Formula & Space group & Case & Method & Remark & Result \\
\hline
Be2 F8 Li1 Na3 & C2/m & - & r2SCAN & - & density 2.70 g/cm³; cohesive energy 4.65 eV/atom \\
CsMgF3 & P63/mmc & - & HSE06 & - & theoretical least direct gap 9.07 eV; density 4.59 g/cm³; energy above competing phases 24 meV/atom \\
Ba4 Pt1 Sb2 & I-42d & (1 0 0) facet & r2SCAN+rVV10 & may be polar & surface energy 0.7 J/m2 \\
CaGe2B6 & R3m & - & r2SCAN & - & formation energy -0.1 eV/atom \\
N2 Nb1 Ta1 & P-6 & - & r2SCAN & - & volume 11 Å³/atom \\
Sc5O4 & P-3m1 & (01-13) surface & r2SCAN & - & work function 2.3 eV \\
Ti2InN MAX phase & - & - & PBEsol & - & magnetic moment 0.0 μB/atom \\
B1 F7 S1 & R3m & - & BSE on r2SCAN & - & linear dichroism of the S K edge 2.14 Mb; depth of the S K edge's first peak under the conduction band by the Bethe-Salpeter equation 7.7 eV \\
B2 C1 Ni2 Sm1 & I4/mmm & - & phonons alone in r2SCAN, at 300 K & - & mean free path of electrons at 300 K in r2SCAN 6.1 nm \\
Al1 In1 Sb2 & I-42d & temperature: 300 & r2SCAN+rVV10 & - & lattice thermal conductivity along c at 300 K by the Boltzmann equation in r2SCAN 13.61 W/(m K) \\
Au1 Li1 Sc1 & Cmcm & (1 3 0) facet & r2SCAN+rVV10 & - & work function 3.8 eV \\
Ba4 Ge2 Li1 N5 O1 & P1 & - & r2SCAN & - & formation energy -1.0 eV/atom \\
LuS2 & P21/c & (100) surface, another cut & r2SCAN+rVV10 & - & surface energy 0.8 J/m2 \\
Nd2MnTe7 & Cmcm & wavelength: 633, thickness: 10 & r2SCAN+rVV10, from the optical spectrum & - & plasma energy of the free electrons 5.24 eV \\
BeGe2Si3As2 & P-4m2 & - & HSEsol & - & theoretical least direct gap 1.19 eV; density 4.08 g/cm³; energy above competing phases 25 meV/atom \\
Al2 C1 N1 & Pm & - & r2SCAN, from the Fermi surface & - & mean plasma frequency 3.55 eV \\
In1 K5 S4 & Pbca & (1 1 1) facet & r2SCAN+rVV10 & - & surface energy 0.2 J/m2 \\
C4 Cd3 Ti7 & R-3m & - & r2SCAN & - & shear modulus 74 GPa; Young's modulus 188 GPa \\
Ge3 Nb13 & Fm-3 & - & r2SCAN & - & magnetic moment 0.0 μB/atom \\
Ag2 S3 Si1 & Cmc21 & bands: hse06, direction: fastest, kelvin: 300, field: 100, length: 50 & ensemble Monte Carlo (on r2SCAN's valleys corrected by HSE06) & - & mean velocity of electrons over their first 50 nm at 100 kV/cm 1.99 10⁷ cm/s; electron mobility along the field by Monte Carlo 390 cm²/(V s) \\
SrCa2O3 & P-3m1 & - & r2SCAN & - & volume 15 Å³/atom \\
Be2 Cl6 Mg1 & Ibam & - & HSE06 & - & magnetic moment 0.0 μB/atom \\
Cl4 Cu7 S3 & P3m1 & (0001) facet & r2SCAN & - & surface energy 0.0 J/m2 \\
B4 Nb1 & P63/mmc & - & PBEsol & - & magnetic moment 0.0 μB/atom \\